KDyS2(10-14) (R-3m)/BaSnO3(110) (Pm-3m) interface, fit 2 by r²SCAN+rVV10 with HSE06 band edges (remark: 4f levels left out) => ΔEv (KDyS2 relative to BaSnO3) 2.23 eV, ΔEc (KDyS2 relative to BaSnO3) 2.81 eV
P-3m1 Ta2C(0001) on I-42m Cu2ZnGeS4(001) by r²SCAN+rVV10 => minimum interfacial distance 2.44 Å, potential step due to the interface dipole 0.309 eV
Cd0.1875Zn0.8125O/Cd0.25Zn0.75O on Cd0.1875Zn0.8125O(10−10) by HSE06+SOC (remark: this method failed a lab check: barrier for holes) => ΔEv (Cd0.1875Zn0.8125O relative to Cd0.25Zn0.75O) 0.0627 eV
Ba3Nb2O8(01-15) (R-3m)/SrMg2Bi2(10-11) (P-3m1) interface by r²SCAN+rVV10 with HSE06 band edges => ΔEv (Ba3Nb2O8 relative to SrMg2Bi2) -4.71 eV, ΔEc (Ba3Nb2O8 relative to SrMg2Bi2) 0.912 eV
LiSr2Ni16(11-23) surface (R3m, No. 160) by DFT (r2SCAN) => γ_surf 1.6 J/m^2
P4/mmm CoPt(100) on P42/nmc HfO2(001), fit 2 by r²SCAN+rVV10 (remark: this method failed a lab check: work of separation) => work of separation 1.59 J/m^2
MgO(100) (Fm-3m) with a RuO2(110) (P4_2/mnm) overlayer by r²SCAN+rVV10 (remark: this method failed a lab check: work of separation) => work of separation 0.747 J/m^2
Al2Si2O7 (C2/c) by DFT (r2SCAN) => formation energy from the elements -3.1 eV atom⁻¹; vs lab value: Al2Si2O7 (phase not stated): formation enthalpy -767.5 kcal/mol, or -3.026 eV/atom (298 K)
Ag3Pt on amorphous HfO2 by DFT (r2SCAN) (remark: a learned potential made the glass; this method failed a lab check: effective work function on HfO₂) => metal gate effective work function 4.33 eV
Sc4C3(100) (I-43d) with a HfZrO4(001) (P2_1) [ferroelectric hafnia (100)] overlayer by r²SCAN+rVV10 => minimum interfacial distance 2.02 Å
La4Cu5Sb8 (P4mm) by r²SCAN+rVV10 => cell volume per atom 24 Å^3/atom
amorphous Al0.9B0.1O0.33N0.78 gate dielectric on GaN by r²SCAN with hybrid band edges (remark: a learned potential made the glass) => valence band offset (VBO, hole barrier) -0.220 eV
TiMo5 (C2/m, No. 12) by DFT (r2SCAN) => formation energy from the elements -0.1 eV atom⁻¹
Ga2O3(100) (C2/m) with a TmOI(001) (P4/nmm) overlayer by r²SCAN+rVV10 => work of separation 0.284 J/m^2, minimum interfacial distance 3.43 Å, potential step due to the interface dipole -0.145 eV
SnSe2 on In2Se3-tet by r²SCAN+rVV10 (remark: unreliable, as it has next to no gap) => E_bind 12.0 meV Å⁻², interlayer distance d 3.51 Å, interface dipole barrier 0.0628 eV
Ba2ZnN2(101) (I4/mmm) with a BeTe(110) (F-43m) overlayer, fit 3 by r²SCAN+rVV10 => work of separation 0.336 J/m^2, minimum interfacial distance 3.64 Å, potential step due to the interface dipole 2.02 eV
Cmcm TaB(111) on R-3m Sb2Te2Se(0001) by r²SCAN+rVV10 => minimum interfacial distance 2.26 Å, potential step due to the interface dipole -0.137 eV
Fd-3m LaPt2(111) on Fm-3m Cu(111), fit 3 by r²SCAN+rVV10 => work of separation 2.77 J/m^2, minimum interfacial distance 2.45 Å, contact potential difference Φ(LaPt2) − Φ(Cu) -1.01 eV
Sn4GeTe4Se (R3m, No. 160) by r²SCAN+rVV10 => net magnetization 0.0 μB per atom
F-43m ZnSe(100) on Fm-3m NaCl(100) by r²SCAN+rVV10 with HSE06 band edges => ΔEv (ZnSe relative to NaCl) 3.09 eV, ΔEc (ZnSe relative to NaCl) -1.26 eV
MoSe2(0001) (P6_3/mmc) with a SnTe(111) (Fm-3m) overlayer by r²SCAN+rVV10 => work of separation 0.292 J/m^2, minimum interfacial distance 3.19 Å, potential step due to the interface dipole -0.284 eV
P63/mmc Mg(0001) on P-1 Mg2V2O7(001) by r²SCAN+rVV10 with HSE06 band edges (remark: this method failed a lab check: a barrier's change between two metals on one substrate) => Schottky barrier Φn 0.412 eV, Schottky barrier Φp 3.81 eV
YRh2(111) (Fd-3m)/La2O3(0001) (P-3m1) contact by r²SCAN+rVV10 with HSE06 band edges (remark: this method failed a lab check: a barrier's change between two metals on one substrate) => Schottky barrier Φn 1.51 eV, Schottky barrier Φp 3.76 eV
Pb deposited on CdZnTe2(001) by r²SCAN with HSE06 band edges (remark: this method failed a lab check: a barrier's change between two contacts on one III–V crystal; this method failed a lab check: a barrier's change between two nitrides or other such compounds on Si or Ge) => Schottky barrier Φn 0.670 eV, Schottky barrier Φp 0.807 eV